Simulation summary

According to HSE, a 2D slab of GeSb2STe3 (R3m, No. 160) (1 layer) (remark: doubtful) has a valence band maximum below the vacuum level of 5.45 eV.

According to HSEsol, the (100) face of ordered Zr0.5Ti0.5O2 (I-4m2, No. 119) (3.9 Å film) has a valence band maximum below the vacuum level of 8.35 eV.

According to revTPSS, the (110) face of thortveitite-type magnesium pyroarsenate (10.2 Å film) (remark: doubtful: the cells may differ in a second way, such as a distortion that only some of them made, so their differences needn't come from the stated change) has a valence band maximum below the vacuum level of 7.71 eV.

At the GGA-PBEsol level, the (010) face of wolframite-type scandium tantalate (17.0 Å film) shows a valence band maximum below the vacuum level of 7.03 eV.